Simulation summary

La2Pt3AuSn2Si2 (space group C2); DFT (PBE) (remark: doubtful: it includes the strain energy of another functional's geometry); alloy formation enthalpy from the C2 parent compounds La2Pt3AuSi4 and La2Pt3AuSn4 81.87 meV per atom